First-principles data

| crystal | space group | functional | calculated Eg [eV] |
|---|---|---|---|
| KAsP2O8 | P-3 | HSE06 | 5.48 |
| sodium orthogermanate | P-1 | HSE06 | 4.66 |
| Li4RhSiO6 | C2 | r2SCAN | 0.05 |
| La8In2Bi | C2/m | r2SCAN | 0.00 |
| K2PaU2S6 | C2/m | HSE06 | 0.84 |
| Cs2Mn(SO4)F3 | P21/c | HSE06 | 3.65 |
| Hg2ZrS2 | P-3m1 | HSE06 | 0.35 |
| La3Co2O9 | Cc | HSE06 | 1.90 |
| NbVO4 | P21/c | HSE06 | 2.61 |
| CuHgPtO4 | Imma | HSE06 | 1.89 |
| Y12Al7P | I4/mcm | r2SCAN | 0.00 |
| Sr5B4TeO14 | P4/mnc | HSE06 | 4.68 |
| heidornite (Na2Ca3B5O8(SO4)2(OH)2Cl) | - | HSE06 | 7.51 |
| Sc3Ta2NbC6 | C2/m | HSE06 | 0.00 |
| iron mononitride | F-43m | HSE06 | 1.44 |
| Li4FeW3O12 | P2 | HSE06 | 2.09 |